With PBE, we obtain for In2GeS (R3m) a lowest ω_opt(Γ) (< 0 if imaginary) of 38.39 1/cm.